First-principles data

Q: What does r2SCAN meta-GGA give for trigonal Ba1 O6 Pd1 Ru1 (space group P312, no. 149)?
A: The V<sub>zz</sub> at the Ba nucleus is -8.48 ×10²¹ V/m², the EFG asymmetry parameter η at the Ba site is 0.26, the absolute value of the nuclear quadrupole coupling constant of barium is 48.4 MHz, the maximum barium nuclear quadrupole resonance (NQR) frequency is 24.5 MHz, the V<sub>zz</sub> at the Ru nucleus is 6.12 ×10²¹ V/m² and the EFG asymmetry parameter η at the Ru site is 0.76.

Q: What does r²SCAN+U give for ZnMnSiO4 (space group Cmcm)?
A: The V<sub>zz</sub> at the Zn nucleus is -8.24 ×10²¹ V/m², the EFG asymmetry parameter η at the Zn site is 0.86, the absolute value of the nuclear quadrupole coupling constant of zinc is 24.3 MHz, the maximum zinc nuclear quadrupole resonance (NQR) frequency is 6.58 MHz, the V<sub>zz</sub> at the Mn nucleus is 2.35 ×10²¹ V/m² and the EFG asymmetry parameter η at the Mn site is 0.51.

Task: estimate the r2SCAN meta-GGA result for GeF3 (space group Fm-3m).
Answer: V<sub>zz</sub> at the F nucleus 17.0 ×10²¹ V/m² and EFG asymmetry parameter η at the F site 0.00

Task: estimate the r2SCAN meta-GGA result for monoclinic Ag1 F6 K2 Pb1 (space group P2<sub>1</sub>/c, no. 14).
Answer: V<sub>zz</sub> at the K nucleus -1.13 ×10²¹ V/m², EFG asymmetry parameter η at the K site 0.41, absolute value of the nuclear quadrupole coupling constant of potassium 1.65 MHz, maximum potassium nuclear quadrupole resonance (NQR) frequency 0.848 MHz, V<sub>zz</sub> at the Pb nucleus 2.75 ×10²¹ V/m² and EFG asymmetry parameter η at the Pb site 0.67

Q: What does r2SCAN meta-GGA give for tetragonal Pd9 Pt1 Zn2 (space group P4/mmm, no. 123)?
A: The V<sub>zz</sub> at the Zn nucleus is -0.08 ×10²¹ V/m², the EFG asymmetry parameter η at the Zn site is 0.00, the absolute value of the nuclear quadrupole coupling constant of zinc is 0.233 MHz and the maximum zinc nuclear quadrupole resonance (NQR) frequency is 0.070 MHz.

Task: estimate the r2SCAN meta-GGA result for monoclinic Ca2 Ga1 Ge1 (space group P2<sub>1</sub>/m, no. 11).
Answer: V<sub>zz</sub> at the Ga nucleus 2.59 ×10²¹ V/m², EFG asymmetry parameter η at the Ga site 0.43, absolute value of the nuclear quadrupole coupling constant of gallium 10.7 MHz, maximum gallium nuclear quadrupole resonance (NQR) frequency 5.51 MHz, V<sub>zz</sub> at the Ge nucleus 1.82 ×10²¹ V/m² and EFG asymmetry parameter η at the Ge site 0.02

Q: What does r2SCAN meta-GGA give for triclinic Ge1 S5 Ta1 Tl1 (space group P-1, no. 2)?
A: The V<sub>zz</sub> at the Tl nucleus is -3.61 ×10²¹ V/m², the EFG asymmetry parameter η at the Tl site is 0.73, the V<sub>zz</sub> at the Ge nucleus is 4.99 ×10²¹ V/m², the EFG asymmetry parameter η at the Ge site is 0.54, the absolute value of the nuclear quadrupole coupling constant of germanium is 23.6 MHz and the maximum germanium nuclear quadrupole resonance (NQR) frequency is 3.84 MHz.

Q: What does r²SCAN+U give for CuFeF5 (space group P-1)?
A: The V<sub>zz</sub> at the Cu nucleus is -17.0 ×10²¹ V/m², the EFG asymmetry parameter η at the Cu site is 0.07, the absolute value of the nuclear quadrupole coupling constant of copper is 90.3 MHz, the maximum copper nuclear quadrupole resonance (NQR) frequency is 45.2 MHz, the V<sub>zz</sub> at the Fe nucleus is -1.06 ×10²¹ V/m² and the EFG asymmetry parameter η at the Fe site is 0.74.

Q: What does r2SCAN meta-GGA give for Dy4RhIn (space group F-43m)?
A: The V<sub>zz</sub> at the Rh nucleus is 10.6 ×10²¹ V/m², the EFG asymmetry parameter η at the Rh site is 0.00, the V<sub>zz</sub> at the In nucleus is 10.5 ×10²¹ V/m², the EFG asymmetry parameter η at the In site is 0.00, the absolute value of the nuclear quadrupole coupling constant of indium is 197 MHz and the maximum indium nuclear quadrupole resonance (NQR) frequency is 32.8 MHz.

Q: What does r²SCAN+rVV10 give for triclinic C<sub>18</sub>H<sub>15</sub>BrO<sub>3</sub> (space group P-1, no. 2)?
A: The V<sub>zz</sub> at the Br nucleus is 81.2 ×10²¹ V/m², the EFG asymmetry parameter η at the Br site is 0.03, the absolute value of the nuclear quadrupole coupling constant of bromine is 606 MHz and the maximum bromine nuclear quadrupole resonance (NQR) frequency is 303 MHz.

Q: What does r²SCAN+rVV10 give for orthorhombic Ba2 Mg1 Se3 (space group Pnma, no. 62)?
A: The V<sub>zz</sub> at the Mg nucleus is 0.24 ×10²¹ V/m², the EFG asymmetry parameter η at the Mg site is 0.83, the absolute value of the nuclear quadrupole coupling constant of magnesium is 1.14 MHz and the maximum magnesium nuclear quadrupole resonance (NQR) frequency is 0.311 MHz.

Q: What does r2SCAN meta-GGA give for orthorhombic Cu1 Ge2 Pr1 (space group Cmcm, no. 63)?
A: The V<sub>zz</sub> at the Cu nucleus is -0.31 ×10²¹ V/m², the EFG asymmetry parameter η at the Cu site is 0.94, the absolute value of the nuclear quadrupole coupling constant of copper is 1.62 MHz and the maximum copper nuclear quadrupole resonance (NQR) frequency is 0.923 MHz.